CuAl3As2Se2 (P-4m2); PET-OMAD-S (machine-learned potential); arithmetic mean of the Voigt and Reuss shear moduli 30.50 GPa; Young's modulus (Voigt–Reuss–Hill average) 79.69 GPa; C11 119.0 GPa; C12 33.48 GPa; C13 55.16 GPa; C33 92.07 GPa
Au6Sb3Te2Se (Cm); PET-OMAD-S (machine-learned potential); isotropic aggregate V_S 1.315 km s⁻¹; elastic-constant Debye temperature T_D 156.4 K